DFT results

- V3CrSe8 in R-3m, sheet, 1 layer: r2SCAN+rVV10 electron work function 5.56 eV
- trigonal Fe7Co2 in P-3m1: DFT (PBEsol) ΔH_f -0.01 eV/atom
- trigonal ordered In0.5Al0.5P0.5Sb0.5 in P3m1, (11-20) slab, film 4.2 angstroms in thickness: DFT (PBEsol) surface energy 0.49 J/m^2
- Cu2Al in P-3m1, (10-10) surface, 14.2 Å film: DFT (r2SCAN) (remark: doubtful: the cells may differ in a second way, such as a distortion that only some of them made, so their differences needn't come from the stated change) average DOS within approximately ±0.2 eV of the Fermi level 0.299 states/eV per atom
- rhombohedral AsP in R-3m, S substituting for P, 1 in every 26 substituted: optB88-vdW average DOS within approximately ±0.4 eV of the Fermi level 0.190 states/eV per atom
- orthorhombic MnFePtNi in Imm2, Au substituting for Ni, 1 in every 8 substituted: DFT (PBEsol) substitutional energy 0.77 eV
- Ga2Al2AsSb3 in Pm: hybrid DFT (HSE06) calculated largest energy gap near the Fermi level 1.060 eV, calculated E_LUMO − E_HOMO 1.060 eV
- cubic CrAl7 in Fm-3m, neutral Cr monovacancy, 32-atom supercell: DFT (r2SCAN) average outward displacement of the defect's nearest neighbors 0.004 Å, largest host-atom relaxation distance 0.011 Å
- Mg9Si5 in P63/m, Pb substituting for Mg (4-fold site), 1 in 18: DFT-LDA (remark: doubtful: it includes the strain energy of another functional's geometry) substitutional energy 1.35 eV
- Ti2NiB2 in P4/mbm: AM05 average DOS within approximately ±0.4 eV of the Fermi level 0.615 states/eV per atom
- tetragonal CaPd2PAs in I4mm, Bi substituting for As, 1 in every 9 substituted: DFT-LDA (remark: doubtful: it includes the strain energy of another functional's geometry) substitutional energy 1.13 eV
- monoclinic TiNbAl4 in Pm: hybrid DFT (HSE06) average DOS within approximately ±0.4 eV of the Fermi level 0.304 states/eV per atom